Simulation summary

Crystal & Space group & Case & Method & Remark & Cell spin magnetic moment [Bohr magnetons] & Largest on-site spin moment [Bohr magnetons] \\
\hline
GeSiN2O & Cm, monoclinic & indium atom occupying a silicon lattice site, 1 in 6 & DFT-PBEsol & doubtful & 0.177 & 0.086 \\
Ge3Si3N8 & Cc & Sb substituting for Ge (site 1 of 3), 1 in 6 & DFT-PBEsol & - & 0.944 & 0.181 \\
o-hafnia & Pca2_1, orthorhombic & copper atom occupying a hafnium lattice site, 1 in 8 & AM05 & - & 1 & 0.302 \\
InTe (indium monotelluride) & P6_3/mmc, hexagonal & lead atom occupying an indium lattice site, 1 in 16 & PBE+D3(BJ) & doubtful: the moment doesn't fit the electron count, so bands are partly filled on this k-mesh & 0.556 & 0.063 \\